neutral Sc atom interacting with a neutral Kr atom in vacuum, lowest electronic state found; scalar-relativistic r2SCAN; highest occupied orbital eigenvalue ε_H at 1.2 Å -3.31 eV; highest occupied orbital eigenvalue ε_H at 1.3 Å -2.94 eV; highest occupied orbital eigenvalue ε_H at 1.4 Å -2.55 eV; highest occupied orbital eigenvalue ε_H at 1.5 Å -2.41 eV; highest occupied orbital eigenvalue ε_H at 1.6 Å -2.41 eV; highest occupied orbital eigenvalue ε_H at 1.8 Å -2.60 eV
2nd intermediate of Si-Ge scission in SiGe wet etching (etchant HF, water solvent, cluster model Si(GeH3)F2-GeH3), 3 further explicit waters, etchant at 1 mol/L, associative path; at this point: with the bond broken and a new group on the center; B3LYP-D4/C-PCM; internuclear distance of the scissile Si–Ge bond to the leaving group 4.826 Å
InGaZnO4 (amorphous, quench rate = 270 K/ps), O atom (bonded to 2 In, 1 Ga and 1 Zn; 2.39 Å from the defect) at an O vacancy holding one H (charge +1; as H on metal; the missing O was bonded to 1 In and 2 Ga; nearest metals Ga at 1.8 Å, Ga at 2.0 Å, In at 2.5 Å, In at 3.2 Å and Zn at 3.2 Å); LAK on r2SCAN geometries (remark: such values missed their lab check; a learned potential made the glass; includes a lasting rearrangement of the glass); ¹⁷O C_Q 3.01 MHz
bcc Ta Σ3[1-10](552)/(112) ATGB; r2SCAN meta-GGA (remark: may depend on the cell's size); radius of the largest empty sphere, measured to the nearest atom center 2.09 Å
amorphous TiO2 with 4.1 OH per nm², tetrakis(dimethylamido)hafnium adsorbed, 1.46 nm² cell; r2SCAN+rVV10 (remark: one patch of a glass that a learned potential made); adsorption-induced change in cell dipole moment, positive with the positive end outward 0.66 e Å; ZPE correction to the adsorption energy 0.24 eV; ΔS_ads^harm at 250 °C, 1 bar -320 J/(mol K)
N adatom on free-standing phosphorene; HSE06 hybrid DFT (remark: the same atoms are lower as another defect; such sites, shapes and spins missed their lab check); total spin magnetization for charge state +1 0.0 Bohr magnetons; shortest N–P interatomic distance at charge +1 1.63 Å; height of the N atom above the outermost atomic plane (q = +1) 0.59 Å; Q_B(N) at q = +1 -2.01 e; total spin magnetization for charge state 0 1 Bohr magnetons; shortest N–P interatomic distance at charge 0 1.60 Å
gas-phase abstraction Pt(MeCp)(CH3)3 + H → Pt(MeCp)(CH2)(CH3)2 + H2; ωB97X-D3(BJ); doublet TS entropy relative to isolated reactants (T = 298 K, p = 1 bar) -106.6 J/(mol K); zero-point energy of the doublet transition state relative to the separated reactants -4.5 kJ/mol
neutral Co atom interacting with a neutral Cs atom in vacuum, lowest electronic state found, classical scattering by the repulsive part of the potential, by centre-of-mass energy; scalar-relativistic ωB97M-V (remark: not checked against measurements); transport cross section at 100 eV 4.26 Å²; transport cross section at 300 eV 2.75 Å²; transport cross section at 1000 eV 1.54 Å²; transport cross section at 3000 eV 0.815 Å²
beta-silicon nitride, carbon–germanium defect pair (CN–GeSi), charge -1, C1 symmetry, atom: the defect's C, with 2 Si and 1 Ge as neighbours; r2SCAN meta-GGA; on-site force constant along the stiffest axis (all other atoms fixed) 52.7 eV/Å²; on-site force constant along the intermediate principal axis (all other atoms fixed) 40.9 eV/Å²; smallest eigenvalue of the on-site force-constant matrix with all other atoms held fixed 5.44 eV/Å²
a-GaZnO (Ga:Zn = 1:5), Zn atom (bonded to 4 O; 3.57 Å from the defect) at an O vacancy holding one H (charge +1; as H on metal; the missing O was bonded to 4 Zn; nearest metals Zn at 1.7 Å, Zn at 2.1 Å, Zn at 2.8 Å, Zn at 3.2 Å and Zn at 3.6 Å); r2SCAN meta-GGA (remark: not checked against measurements; a learned potential made the glass; includes a lasting rearrangement of the glass; without the cell's charged background, about 0.2 eV higher per unit of positive charge; with the core hole its sign may differ); initial-state Zn 1s core-level binding energy shift relative to the Zn average in the defect-free film 0.05 eV; ΔE_B(Zn 1s, initial state) with respect to the same site in the defect-free cell 0.20 eV
hydroxyl-terminated α-Al2O3(0001) (15.3 μ-OH/nm²), band of the bend of OH bonded to two Al and Mo (2 modes per cell) at the reacting site after the step O-H* + O-MoF5* → (O)2MoF4* + HF (earlier: MoF6 binds at O-H and loses F as HF), 1.4 nm² cell; r2SCAN+rVV10 (remark: such values missed their lab check in r2SCAN+rVV10; the product may have lower forms; less sure, as it couples to atoms that were held); ν̃_harm of the band's lowest-wavenumber component 684 1/cm; highest harmonic frequency in the band 689 1/cm
TiO2 in its rutile form, (100) film strained 25% of the way to the lattice of RuO2, space group Pnnm; r2SCAN+rVV10 (remark: not checked against measurements; its symmetry isn't settled); fractional contribution of oxygen to the valence band edge 0.98; Ti contribution to the conduction band minimum 0.97
gas-phase reaction [GaMe2(SH)]2 → 2 GaMe2(SH); r2SCAN-D4//PBE0-D3(BJ) (remark: not checked against measurements); 298 K dissociation enthalpy 123.6 kJ/mol
NiF2(110) facet, reaction Ni* + F* + HCl(g) → NiCl* + HF(g) at a top Ni atom (originally bonded to 5 F), 1.20 nm² cell; rev-vdW-DF2//r2SCAN+rVV10 (remark: not checked against measurements; a state may be metastable; its electronic state is in doubt); reaction energy of the ligand's uptake -0.16 eV
lone rhodium adatom at a B step on Rh(111) whose edge has titanium in every second site; transition-state theory on PBEsol (remark: the same calculation in r2SCAN+rVV10 missed its lab check on barriers; the adatom is metastable, as it's lower once it enters or rearranges the surface; the added element's arrangement is assumed); hopping rate per path along the step edge, at its foot, at 25 °C 130 s⁻¹; hopping rate per path along the step edge, at its foot, at 100 °C 14000 s⁻¹; hopping rate per path along the step edge, at its foot, at 250 °C 2.8e+06 s⁻¹; hopping rate per path along the step edge, at its foot, at 400 °C 5.2e+07 s⁻¹
gas-phase dissociation AlCl2(NMe2) → AlCl(NMe2) + Cl; CCSD(T)//ωB97X-D3(BJ) (remark: not checked against measurements); BDE(0 K) 5.10 eV
gaseous SiMe(NC4H8), name: methyl(pyrrolidino)silicon; r2SCAN-D4//ωB97X-D3(BJ) (remark: not checked against measurements; more diffuse functions might bind the anion more; the ion is at best metastable); adiabatic electron affinity E_ea 0.07 eV; vertical electron detachment energy of the anion 0.39 eV
a 4-layer stack of BN in Ab Ca Ab Ba stacking, sites lettered from the bottom, anions in capitals; rev-vdW-DF2 (remark: not checked against measurements); electrostatic potential offset of layer 2 relative to layer 1 (averaged over each layer's atoms, layers labelled from the bottom) -103.0 mV; electrostatic potential offset of layer 3 relative to layer 2 (averaged over each layer's atoms, layers labelled from the bottom) 134.0 mV; electrostatic potential offset of layer 4 relative to layer 3 (averaged over each layer's atoms, layers labelled from the bottom) -24.1 mV
the aqueous equilibrium [Ga(C6H5O2)(H2O)4]²⁺ ⇌ [Ga(C6H4O2)(H2O)4]⁺ + H⁺, ligand, in any protonation state: catecholate; r2SCAN-D4/SMD//B3LYP-D4 with 12 explicit outer waters (remark: the same calculation in ωB97M-V/SMD missed its lab check; the method's mean absolute error on like measurements is 2.6 log units); acid ionization constant (pK_a) at 25 °C -2.9
gas-phase dissociative ionization e⁻ + Si(tBu)Cl2 → Si(tBu)Cl⁺ + Cl + 2 e⁻; PBE0-D3(BJ)//ωB97X-D3(BJ) (remark: not checked against measurements); thermochemical threshold at 0 K 11.42 eV
atomic C on Si-terminated PtSi(011) (axes b < a < c); rev-vdW-DF2; closest C(ads)–Si(surf) contact 1.82 Å; closest C(ads)–Pt(surf) contact 2.29 Å
aqueous-phase scission of the germanium–oxygen bond in GeH2(SiH3)-OH (a molecular model for SiGe) by H2O2 (whose oxygen–oxygen bond stays intact), 3 further explicit waters, etchant at 1 mol/L, associative path; ωB97M-V/C-PCM//B3LYP-D4 (remark: this method missed its lab check); Gibbs energy of activation at 25 °C taken as the largest increase from the reactants or any preceding minimum 96.3 kJ/mol; log10 of the per-bond transition state theory rate in s⁻¹ at 25 °C in 1 M etchant -4.1
aqueous cleavage of the Si-O bond of SiF3-OSi(CH3)3 (a cluster model of a silylated oxide or low-k film) by water, 3 further explicit waters, in pure water, associative path; LC-ωPBE-D3(BJ)/SMD//B3LYP-D4 (remark: this method missed its lab check); free energy of adduct intermediate IM3 with respect to the isolated reactants at 25 °C 25.9 kJ/mol; Gibbs free energy of the fourth transition state (Si-O bond cleavage) relative to the separated reactants at 25 °C 44.9 kJ/mol; ΔG of the product complex vs. separated reactants (25 °C) 25.0 kJ/mol
SrTiO3 (STO) (Pm-3m), cubic perovskite structure, in tension along [111], other stresses relaxed; r2SCAN meta-GGA (remark: in r2SCAN the structure is unstable, or nearly so, even before it's strained; run without spin, though a magnetic state lies lower at the highest stress); E_strain at tensile strain ε = 30% 679.8 meV/atom; E_strain at tensile strain ε = 32.5% 773.8 meV/atom; E_strain at tensile strain ε = 35% 870.4 meV/atom; E_strain at tensile strain ε = 37.5% 969.3 meV/atom; E_strain at tensile strain ε = 40% 1069.8 meV/atom; E_strain at tensile strain ε = 42.5% 1171.2 meV/atom
reaction Mo(C6H6)(CO)3* + O* → Mo(CO)3* + cyclo[CH(O)CHCHCHCHCH]* on Mo(110); rev-vdW-DF2 (remark: this method puts whole depositions too far uphill); reaction energy with each species adsorbed separately 1.15 eV
perovskite SrTiO3 with 1 La for Sr and 1 Na for Sr in 8 formula units, lowest arrangement found, stress-free, space group C2; r2SCAN+rVV10 (remark: not checked against measurements); average Ti bond length 1.950 Å; shortest nearest-neighbour bond length at Ti sites 1.900 Å; effective coordination number of Ti 6; maximum titanium offset with respect to its site in the ideal structure 0.07 Å; maximum oxygen offset with respect to its site in the ideal structure 0.23 Å
(111) surface of iridium with 25% of its fcc hollows occupied by oxygen in a 2×2 superstructure, N atom (bonded to 2 C and Ta; N-C 1.40 to 1.46 Å, N-Ta 2.07 Å; one of 3 alike) of intact adsorbed Ta(NMe2)5, coverage 0.98 per nm²; RPBE ΔSCF on r2SCAN+rVV10 geometries (remark: not checked against measurements; at best metastable, as a reacted form is lower); core-level N 1s binding-energy shift (relative to N bonded to 2 C and Ta in gaseous Ta(NMe2)5, 1.44, 1.45 and 2.03 Å from its heavy neighbours, after adding the adsorbate-free surface's work function) 0.54 eV
a-InGaO (In:Ga = 3:1), O atom (neighbours Ga at 1.84 Å (which has 4 O), In at 2.08 Å (5 O), In at 2.13 Å (5 O); 2.16 Å from the defect) at an O vacancy (charge +2; the missing O was bonded to 4 In; nearest metals In at 2.3 Å, In at 2.3 Å, In at 2.5 Å, In at 3.0 Å and In at 3.2 Å); r2SCAN with a full core hole (remark: such values missed their lab check; a learned potential made the glass; includes a lasting rearrangement of the glass); O K-edge XANES onset shift (same atom, with defect minus without) -0.17 eV; shift in the center of gravity of the O K-edge absorption relative to the same atom without the defect -0.39 eV
gaseous FeOF2⁺, quartet, cation of: difluorooxoiron; B2GP-PLYP-D3(BJ)//ωB97X-D3(BJ) (remark: the doublet is spin-contaminated, so the true gap may differ much; a ground state's spin is unsure); electronic energy difference E(doublet) − E(quartet) 0.31 eV
bare (110) face of RuAl, N atom (bonded to 2 C and Si, and to Ru of the surface) of intact adsorbed SiMe3(NMe2), coverage 1.00 per nm²; RPBE ΔSCF on r2SCAN+rVV10 geometries (remark: not checked against measurements); N 1s binding energy plus the adsorbate-free surface's work function, minus the 1s binding energy of N bonded to 2 C and one Si in gas-phase Me3SiNMe2 0.23 eV
ZrO2 in the polar orthorhombic Pca2_1 phase, (001) film at +1% biaxial strain; r2SCAN meta-GGA (remark: not checked against measurements); a-axis lattice constant 5.339 Å; unit-cell edge b 5.123 Å; unit-cell dimension along the c axis 5.068 Å
H2Li2Pd (I4/mmm), r2SCAN structure; r2SCAN+SOC + Boltzmann transport with a constant mean free path (remark: the same calculation in r2SCAN missed its lab check; so anisotropic that a polycrystal's value can lie far from the mean); ordinary Hall coefficient for B ∥ a and ω_cτ ≪ 1 at 295 K (R_H < 0 for electrons) -5.48 ×10⁻¹⁰ m³/C; normal Hall coefficient at 295 K in a weak magnetic field parallel to c (negative for n-type conduction) -7.04 ×10⁻¹⁰ m³/C; low-field ordinary Hall constant at 295 K, averaged over field directions (positive if hole-like) -6.00 ×10⁻¹⁰ m³/C